{"compound": "Fm-3m Xe(110) on F-43m HfPdSn(110)", "method": "r²SCAN+rVV10", "ideal work of separation (W_sep) [J/m^2]": 0.267, "minimum distance across the interface d_min [Å]": 3.22, "interface dipole Δ [eV]": -1.37}